DFT results

r2SCAN ΔSCF on r2SCAN+rVV10 geometries gives a C atom (bonded to O, and to N and Si of the surface) of intact adsorbed CO on clean β-Si$_3$N$_4$(0001) surface (adsorbed at an areal density of 0.67/nm²) (remark: not checked against measurements; the surface is metastable, as it has a lower form) a C 1s XPS shift due to initial-state effects, relative to O-bound C in CO vapor of 1.78 eV.

DFT-HSE06 gives nitrogen incorporated in place of oxygen in an amorphous Ga-Zn-O network (Ga-to-Zn ratio of 5 to 1) (O site, first coordination shell in the undefected structure: 2 Ga (1.84, 1.86 Å) + 1 Zn (2.03 Å)) (remark: a learned potential made the glass; not checked against measurements, and a related check on crystals missed; one site in one model) a ΔE$_{rxn}$ of O vacancy filling (½N$_2$ reference, charge 0 → -1, E$_F$ = E$_C$, negative when favored) of -0.70 eV and a ΔE$_{rxn}$ of O vacancy filling (½N$_2$ reference, charge +2 → -1, E$_F$ = E$_C$, negative when favored) of -2.45 eV.

ωB97M-V/SMD//B3LYP-D4 gives the Si–H bond-breaking reaction of silicon with HCl in aqueous media (cluster model: SiH(SiH$_3$)$_2$–H) (reactants plus 3 explicit H2O, preformed etchant complex conc. 1 M, direct non-adduct route) (remark: this method missed its lab check) a reactant complex (RC) electronic energy relative to infinitely separated reactants of -19.7 kJ mol⁻¹, an electronic energy of the transition state relative to the separated reactants (Si-Cl forms, Si-H breaks and 2 H transfers) of 63.7 kJ/mol and a ΔE$_{elec}$ of the product complex vs. separated reactants of -42.3 kJ mol⁻¹.

HSE06 ΔSCF on r2SCAN+rVV10 geometries predicts that a C atom (in C16H36MgN4; bonded to 3 H and C; C-C 1.50 Å; one of 2 alike) of reacted bis(N,N'-diisopropylacetamidinato)magnesium (turned into C16H36MgN4 (with H2 from the slab, on O)) on α-cristobalite SiO2(101) with 4.9 single silanols per nm² (coverage 0.61 per nm²) (remark: its lab check passed, but had no case like this; other products may be lower) has an E$_B$(C 1s) (adsorbate-free surface E$_{vac}$ = 0, calibrated to one experimental line) of 291.64 eV.

DFT-HSE06 gives the O-site N dopant in low-density a-InGaZnO$_4$ (4.75 g/cc) (O site, original bond lengths 1.83 Å (Ga), 2.10 Å (In), 2.21 Å (In)) (remark: a learned potential made the glass; not checked against measurements, and a related check on crystals missed; one site in one model) a (−/+) transition level above the valence band of 1.46 eV.

r2SCAN+rVV10 predicts that the etch step CH3F(g) → CH3 (on 3 Mo) + F (on 3 Mo) (CH3F breaking its C-F bond) on bare Mo(110) (1.12 nm² cell) (remark: not checked against measurements) has a reaction energy relative to the separated reactants of -2.93 eV.

DD-RSH-CAM predicts that As replacing W in 2H-tungsten diselenide (remark: this method missed its lab check on levels) has a zero-phonon line for electron capture in charge state 0 of 0.94 eV, a relaxation energy for electron capture in charge state 0 of 0.03 eV, an E$_{em}$ (radiative e⁻ capture, initial charge 0) of 0.91 eV and a photoluminescence linewidth at 300 K for recombination of a conduction-band electron with the defect in charge state 0 of 0.09 eV.

rev-vdW-DF2//r2SCAN+rVV10 predicts that the reaction SiHCl3(g) → SiCl3* + H* (dissociative adsorption; SiCl3 goes to the Si atom and H to the Ge atom) at the two atoms of one dimer (bare Si and bare Ge) on H/Si(001)-(2×1), H-covered everywhere but the reaction site (2.36 nm² simulation cell) (remark: r2SCAN+rVV10 missed its lab check on barriers) has an activation barrier from the adsorbed state of 0.68 eV, a TS energy vs. separated reactants of 0.29 eV, an E$_a$,rev of 2.23 eV and an overall reaction barrier, maximum energy rise from any state to a subsequent state of 0.68 eV.

B3LYP-D4/C-PCM with no outer waters gives [SnF(H$_2$O)$_5$]³⁺(aq) (S = 0 state in an octahedral environment) a distance from the most positive H to its bonded O atom of 0.979 angstrom, a ZPE correction of 336.3 kJ mol⁻¹ and a tin coordination number (CN) of 6.

transition-state theory on rev-vdW-DF2//r2SCAN+rVV10 gives the reaction Ru(EtCp)2 → C14H17Ru* + H* (by C-H scission; Ru(EtCp)2 = bis(ethylcyclopentadienyl)ruthenium) at a full inhibitor layer of bis(dimethylamino)dimethylsilane (bound by SiMe2(NMe2)2 → SiC4H12N* + C2H6N*; 1.3 per nm²) on bare W(110) (1.48 nm² cell, gas at 10 Pa) (remark: not checked against measurements; an unconfirmed saddle; assumes that the H is carried off; the inhibitors move aside, over an unknown barrier; with estimated vibrations) a log10 of the net turnover frequency in s⁻¹ at 150 °C, neglecting competing reactions of -9.0, a log10 of the net turnover frequency in s⁻¹ at 250 °C, neglecting competing reactions of -7.6 and a log10 of the net turnover frequency in s⁻¹ at 350 °C, neglecting competing reactions of -6.7.

HISS gives a missing Zr atom in monoclinic HfZrO$_4$ (HZO) in Pc, monoclinic (spin magnetic moments of 0 and 1 μB in charge states -2 and -3, respectively, metastable in charge state -3) (remark: a lower electronic state was found; one charge is never the lowest (negative U); one vibration describes it poorly; such values missed their lab check) a Huang–Rhys factor in charge state -2, starting from the geometry of charge state -3 of 38, an effective phonon energy ħΩ in charge state -2, along the -2/-3 configuration coordinate of 97 meV and an effective phonon energy ħΩ in charge state -3, along the -2/-3 configuration coordinate of 49 meV.

r2SCAN + Boltzmann transport gives tetragonal CaAg$_2$Ge$_2$ in I4/mmm, tetragonal (remark: this method missed its lab check) an electron-phonon resistivity at 295 K along [100] of 14.1 μΩ·cm, a phonon-limited electrical resistivity along c at 295 K of 8.27 μΩ·cm and an orientationally averaged phonon-limited resistivity at 295 K of 11.4 μΩ·cm.

PBEsol ΔSCF on r2SCAN+rVV10 geometries gives a Cl atom (bonded to Al and 2 Ru of the surface) of adsorbed atomic Cl on pristine RuAl (110) facet (adsorbed at an areal density of 1.00/nm²) (remark: its lab check passed, but had no case like this) a Cl 2p3/2 core-level binding energy relative to E$_F$ (calibrated against one experimental peak) of 198.95 eV.

r2SCAN+rVV10 on rescaled rev-vdW-DF2 geometries gives Ge substituting for one Si atom at a depth of 1.9 Å in Si-terminated TaSi$_2$(10$\bar{1}$2) (remark: the same calculation in rev-vdW-DF2 missed its lab check on pure metals) a substitution energy of Ge for Si relative to bulk Ge and bulk Si of 0.54 eV and a segregation energy E$_{seg}$ with respect to the same type of site at a depth of 4.2 Å (negative if this site is favoured) of 0.08 eV.

DFT-HSE06 predicts that a regular C-C bond with added 2 F near the interface of SiO2 on the polar faces of 4H-SiC (model 4) (1.1 Å into the 4H-SiC from interface 1, the Si face, (0001), of 4H-SiC against SiO2) (remark: one site in one model; the passivant doesn't stay bonded at the defect; the defect moves or rebonds away from this site; this method missed its lab check) has an isotropic C$\bar{1}$3 hyperfine parameter of the atom with the largest spin population, charge -1 of 178.6 MHz.

ωB97M(2)//PBE0-D3(BJ) gives the gas-phase reaction SnMe3(nBu) → SnHMe3 + C4H8 (C4H8: 1-butene) (remark: not checked against measurements) a one-step activation enthalpy at 298 K of 318.1 kJ mol⁻¹.

DFT-PBEsol gives Sn_2 cluster on the bare (0001) surface of θ-TaN with Ta as the outermost layer (lowest-energy structure found, unreacted with the surface) (remark: the same calculation in r2SCAN+rVV10 missed its lab check; the program warned about an electronic state) an energy released per atom on forming the adsorbed cluster from free gas-phase atoms (positive if exothermic) of 4.96 eV.

HSE06 on r2SCAN geometries gives Si vacancy at the C-core 30° basal Shockley partial in hexagonal SiC (silicon carbide) in P6$_3$mc, hexagonal (4H polytype, Burgers vector 1/3⟨1-100⟩, line along ⟨11-20⟩, glide plane (0001), core structure: glide set, with its core atoms paired along the line, one defect per 12.3 Å of line) (remark: the same calculation in r2SCAN missed its lab check in Si; a neighbour fills the vacancy at the core or in the bulk) a segregation energy to the dislocation with E$_F$ at VBM + 0.46 eV, sign chosen so that positive means attraction of 1.64 eV and a segregation energy to the dislocation with E$_F$ at VBM + 2.39 eV, sign chosen so that positive means attraction of 3.17 eV.

DFT-PBEsol gives a coherently strained 2 ML Cu overlayer on Rh(111) (remark: the added element's arrangement is assumed) an E$_{vac}$ − E$_F$ of 4.7 eV.

DFT-r2SCAN gives a Zn atom (neighbours O at 1.84, 1.86 and 2.16 Å; nearest metal Ga at 2.82 Å; 2.75 Å from the defect) at an O vacancy (charge +2; the missing O was bonded to 2 In and 2 Zn; nearest metals In at 2.0 Å, In at 2.2 Å, Zn at 2.7 Å, Zn at 3.2 Å and Zn at 3.7 Å) in amorphous In-Ga-Zn oxide (In:Ga:Zn = 1:3:2) (remark: not checked against measurements; a learned potential made the glass; without the cell's charged background, about 0.2 eV higher per unit of positive charge; with the core hole its sign may differ) an initial-state contribution to the Zn 1s binding energy shift from the average over Zn atoms in the defect-free film of 1.39 eV and a Zn 1s BE shift (initial state only, same atom, defective minus pristine) of 1.05 eV.

RPBE//r2SCAN+rVV10 gives the etch step *CoBr + *Br → CoBr2(g) (the Co is an adatom, and takes Br from the terrace) on Co(0001) with 4.8 Br per nm² on its terrace (0.84 nm² cell) (remark: not checked against measurements; the open-shell product is less sure; the product is barely a minimum) a product desorption energy of 1.59 eV.

r2SCAN-D4/SMD//B3LYP-D4 with 12 explicit outer waters gives the reaction [Zr(OH)$_4$(H$_2$O)$_2$] + C$_2$H$_8$O$_7$P$_2$ ⇌ [Zr(C$_2$H$_5$O$_7$P$_2$)(OH)(H$_2$O)$_4$] + H$_2$O in aqueous solution (ligand, in any protonation state: 1-hydroxyethane-1,1-diphosphonate) (remark: not checked against measurements, and ωB97M-V/SMD's mean absolute error on binding constants is 1.8 log units) a log K at 25 °C of 12.7.

RPBE gives a single Mo adatom on Fe(110) (remark: the same calculation in r2SCAN+rVV10 missed its lab check on barriers; functionals disagree on its spin) an E$_d$ (hopping, easiest direction) of 0.201 eV.

ωB97M-V//ωB97X-D3(BJ) predicts that the gas-phase dissociation SbBr2(NH2)⁺ → SbBr(NH2)⁺ + Br (remark: not checked against measurements) has an energy of dissociation at 0 K of 0.84 eV.